When Sr2Au2ZnSi5 (space group Amm2) is calculated with LDA, the volume is 18.9 Å³/atom. We ran PET-OMat-S (machine-learned potential) on Cu₇Au (space group Fm3̄m) and found that its volume is 12.7 Å³/atom. We ran GGA-PBEsol on SrSiAsP (space group I2₁2₁2₁) and found that its volume is 23.5 Å³/atom. We ran SG4 on GaSnCsF₆ (space group P1) (-2.4% uniaxial strain along [001]) and found that its volume is 18.5 Å³/atom.